Simulation summary

Formula, Symmetry, measured, Functional, Result
AgCs2SbI6 double perovskite, -, -, r²SCAN+rVV10, density 4.95 g/cc; E_compound − E_competing phases 14 meV per atom; E_coh per atom 2.57 eV per atom
Sr2TiGeO6, Fm-3m, -, r²SCAN, density 5.69 g/cc; E_compound − E_competing phases 9 meV per atom; E_coh per atom 5.90 eV per atom
W(NH3)O3, Cm, -, r²SCAN, density 5.15 g/cc; E_compound − E_competing phases -19 meV per atom; E_coh per atom 4.90 eV per atom
AuHS, C2/m, -, r²SCAN+D4, density 6.77 g/cc; E_compound − E_competing phases 26 meV per atom
BiZn6, P-3, -, r²SCAN, density 7.61 g/cc; E_compound − E_competing phases 33 meV per atom; E_coh per atom 1.55 eV per atom; DOS(E_F) 0.20 per eV per atom
HfAlF7, P2_1, -, r²SCAN, density 5.39 g/cc; E_compound − E_competing phases 15 meV per atom; E_coh per atom 5.76 eV per atom
ZrZnO3, R3c, -, r²SCAN, density 5.82 g/cc; E_compound − E_competing phases 87 meV per atom; E_coh per atom 5.95 eV per atom
Sn2Cs3Br9, P3m1, -, r²SCAN+rVV10, density 4.48 g/cc; E_compound − E_competing phases 6 meV per atom; E_coh per atom 3.03 eV per atom
HfO5C4, P4/m, -, r²SCAN+rVV10, density 3.55 g/cc; E_compound − E_competing phases 379 meV per atom; E_coh per atom 6.58 eV per atom
MnZr6Te2, P-62m, -, r²SCAN+rVV10, density 7.39 g/cc; E_compound − E_competing phases -11 meV per atom; E_coh per atom 5.50 eV per atom; DOS(E_F) 0.58 per eV per atom
AlZn3PS3, R3m, -, r²SCAN, density 3.67 g/cc; E_compound − E_competing phases 16 meV per atom; E_coh per atom 3.44 eV per atom
alpha-CrLi3F6, -, -, r²SCAN+U, density 3.14 g/cc; E_compound − E_competing phases -13 meV per atom
GaSeCl, P21/m, GaSeCl (phase not stated): density = 3.54 g/cm³, r²SCAN+D4, density 3.89 g/cc; E_compound − E_competing phases 33 meV per atom
alpha-PbMgNa2, -, -, r²SCAN+rVV10, density 4.11 g/cc; E_coh per atom 2.03 eV per atom; DOS(E_F) 0.02 per eV per atom
Sc2ReIn, Fm-3m, -, r²SCAN+rVV10, density 8.58 g/cc; E_compound − E_competing phases 192 meV per atom; E_coh per atom 5.04 eV per atom; DOS(E_F) 0.45 per eV per atom
Rh2CaRaH6, Fm-3m, -, r²SCAN, density 7.04 g/cc; E_compound − E_competing phases 125 meV per atom; E_coh per atom 3.30 eV per atom; DOS(E_F) 0.20 per eV per atom